DFT results

At the r2SCAN level, Ti4CuAg (P4/mmm, tetragonal) shows a Ti–Cu nearest-neighbor distance of 2.69 angstrom, a dNN(Ti–Ti) of 2.80 angstrom and a Ti–Ag nearest-neighbor distance of 2.91 angstrom.